Simulation summary

La2C2N4ClF (Pm) by r²SCAN => calculated band gap 3.67 eV